Calculated properties

| crystal | symmetry | case | theory | remark | result | lab value |
|---|---|---|---|---|---|---|
| NbMoSe4 | No. 164 | niobium-site tantalum, 25% Ta substitution | PBE+D3(BJ) | doubtful | unit-cell parameter c 25.23 angstrom | - |
| bismuth tellurochloride | No. 186 | tellurium-site antimony, doped with 12.5% antimony, biaxially strained by +4.5% in the ordered crystal's own (0001) plane | PBE+D3(BJ) | doubtful | unit-cell parameter c 11.47 angstrom; change in average atomic volume -1.484 % | - |
| Si2CGe | No. 115 | silicon-site gallium, 12.5% Ga substitution | DFT (PBE) | - | unit-cell parameter c 5.296 angstrom; mean dopant–neighbour distance over the 2 closest atoms 2.134 angstrom; change in average atomic volume 0.323 % | - |
| WZ aluminum arsenide | - | - | DFT (PBE) | doubtful | unit-cell parameter c 6.642 angstrom | - |
| ZrO2 | P42/nmc | P substituting for O, 6.25% P | r2SCAN meta-GGA | - | unit-cell parameter c 5.364 angstrom; mean dopant–neighbour distance over the 2 closest atoms 2.391 angstrom; change in average atomic volume 8.545 % | - |
| KO4Br | No. 88 | potassium-site barium, sublattice concentration 1/4 | DFT (PBEsol) | - | unit-cell parameter c 13.05 angstrom; mean dopant–neighbour distance over the 8 closest atoms 2.776 angstrom; change in average atomic volume 0.028 % | - |
| stishovite (silica) | No. 136 | +1% biaxial strain in the (001) plane | DFT (PBEsol) | doubtful | unit-cell parameter c 2.665 angstrom | unstrained SiO2 (stishovite, P42/mnm): a = 4.18, c = 2.66 Å (298 K) |
| Si2SnGe | No. 115 | silicon-site aluminum, 25% Al substitution | DFT (PBE) | - | unit-cell parameter c 6.108 angstrom; mean dopant–neighbour distance over the 4 closest atoms 2.618 angstrom; change in average atomic volume 1.986 % | - |
| ZrSnTe4 | No. 164 | tin-site aluminum, sublattice concentration 1/4 | r²SCAN+D3(BJ) | doubtful | unit-cell parameter c 13.52 angstrom | - |
| Ga7Te10 | No. 155 | gallium-site tin (site 1 of 3), sublattice concentration 1/14 | DFT (PBE) | - | unit-cell parameter c 18.56 angstrom; mean dopant–neighbour distance over the 4 closest atoms 2.889 angstrom | - |
| BAlN2 | No. 115 | nitrogen-site oxygen, doped with 25% oxygen, biaxially strained by -1% in the ordered crystal's own (001) plane | DFT (PBEsol) | - | unit-cell parameter c 4.218 angstrom; mean dopant–neighbour distance over the 4 closest atoms 1.894 angstrom; change in average atomic volume 1.191 % | - |
| Sn5SiGe6 | P3m1 | Sb substituting for Sn (site 4 of 5), 6.67% Sb | DFT (PBEsol) | doubtful | unit-cell parameter c 20.81 angstrom | - |